First-principles data

Compound  Method  Remark  Result
amorphous Sb28Ge19Te32Se21  r²SCAN+rVV10  a learned potential made the glass  density ρ 5.514 g cm⁻³; Young's modulus 23.929 GPa; average CN 2.796; bond length (mean) 2.721 Å; energy of formation from the elements -0.035 eV atom⁻¹
a-B$_{2}$O$_{3}$-CaO (47.1 mol% B$_{2}$O$_{3}$, balance CaO)  r²SCAN+rVV10  a learned potential made the glass  density ρ 2.596 g cm⁻³; Young's modulus 57.985 GPa; average cation coordination number 4.408; bond length (mean) 1.932 Å; energy of formation from the elements -2.881 eV atom⁻¹